formula	symmetry	method	remark	mixing enthalpy with respect to R-3m VZn₃Ga₃ and R-3m VCd₃Ga₃ [meV/atom]
CdGa₃VZn₂	C2/m	GAM	doubtful: the cell and its end members may not have kept one structure	17.09